Calculated properties

[GGA-PBEsol] Pb2ZrTiO6 (I4mm), +1% biaxial strain in the (100) plane: elastic strain energy = 1.517 meV per atom, direction-averaged in-plane stress σip (positive for tension) = 2.072 GPa
[PBE+D3(BJ)] BiSb3Te6 (Cm), +2.4% biaxial strain in the (100) plane, other dimensions held: elastic strain energy = 10.69 meV per atom, direction-averaged in-plane stress σip (positive for tension) = 2.114 GPa
[PET-OMAD-S (machine-learned potential)] ordered W0.5Mo0.5 (Pmm2), +1.2% uniaxial strain along [010]: elastic strain energy = 1.902 meV per atom, σ_uniaxial (tensile > 0) = 3.262 GPa
[PET-OMAD-S (machine-learned potential)] MgCo6Ge6 (P6/mmm), +3.6% uniaxial strain along [11-20], other dimensions held: elastic strain energy = 13.00 meV per atom, σ_uniaxial (tensile > 0) = 8.802 GPa
[DFT-LDA] ordered As2S2Te0.5Se0.5 (Imm2), -3% uniaxial strain along [100] (remark: doubtful: it relaxed to a cell whose proportions differ from the given one's by over 8%): elastic strain energy = 7.114 meV per atom, σ_uniaxial (tensile > 0) = -3.325 GPa
[SevenNet-0 (machine-learned potential)] In2GaP3 (I-4m2), -1% biaxial strain in the (001) plane: elastic strain energy = 1.438 meV per atom, direction-averaged in-plane stress σip (positive for tension) = -0.946 GPa
[PET-MAD-S 1.6 (machine-learned potential)] aluminium nitride (AlN) (P63/mmc), +1.5% uniaxial strain along [11-20]: elastic strain energy = 3.113 meV per atom, σ_uniaxial (tensile > 0) = 7.731 GPa
[PET-OMat-S (machine-learned potential)] Ru8CuAl7 (I4/mmm), +1.5% biaxial strain in the (001) plane, other dimensions held: elastic strain energy = 7.874 meV per atom, direction-averaged in-plane stress σip (positive for tension) = 6.033 GPa
[r2SCAN meta-GGA] Ge7C (P3m1), +1.6% biaxial strain in the (0001) plane, other dimensions held: elastic strain energy = 6.092 meV per atom, direction-averaged in-plane stress σip (positive for tension) = 3.076 GPa
[spline MEAM (force field)] hexagonal diamond elemental silicon, +3.6% biaxial strain in the (0001) plane, other dimensions held: elastic strain energy = 40.15 meV per atom, direction-averaged in-plane stress σip (positive for tension) = 8.433 GPa
[MACE-MPA-0 (machine-learned potential)] tungsten(IV) telluride (WTe2), sheet, +1% uniaxial strain in its plane, at right angles to a shortest lattice vector: elastic strain energy = 0.997 meV per atom, uniaxial membrane stress (negative in compression) = 0.859 N/m
[r2SCAN+SOC] lead(II) selenite (PbSeO3), sheet, +1.5% biaxial strain in its plane: elastic strain energy = 1.588 meV per atom, average in-plane stress σ2D (+ tensile, − compressive) = 0.418 N/m